Calculated properties

| formula | symmetry | system | theory | net magnetization [Bohr magnetons per atom] |
|---|---|---|---|---|
| bcc Fe(110) surface | Im-3m, No. 229 | 9.9 Å thin film | DFT-r2SCAN | 2.74 |
| orthorhombic Y2Mn2AlSb(010) surface | Amm2, No. 38 | 3.9 Å thin film | DFT-PBEsol | 1.08 |
| rhombohedral Co2Ni3Cu2(11-20) surface | R3m, No. 160 | 6.2 Å thin film | DFT-PBE | 0.78 |
| VCrF6 | R-3 | - | DFT-PBEsol | 0.62 |